Computed values

When CaMg₃C₈ (Immm) is calculated with r²SCAN, the electron effective mass is 0.46 m0.
We ran r²SCAN on Na₂AlGaS₄ (I-4) and found that its electron effective mass is 0.32 m0.
We ran mBJ on LaY₃O₈ (Cm) and found that its electron effective mass is 1.34 m0.
We ran TPSS on Al₅P₄Sb (I-4) (remark: doubtful) and found that its electron effective mass is 0.32 m0.
When Zn5STe4 (R3m) is calculated with r2SCAN+SOC, the electron effective mass is 0.15 m0.
When RbInPH (P63mc) is calculated with r2SCAN+D3(BJ), the electron effective mass is 0.14 m0.
We ran HISS on Cd₂HgZnSTe₃ (Amm2) and found that its electron effective mass is 0.13 m0.
When MgCu₂SnTe₄ (I-4) is calculated with r²SCAN (remark: doubtful: the gap is so narrow that the bands may be inverted), the electron effective mass is 0.21 m0.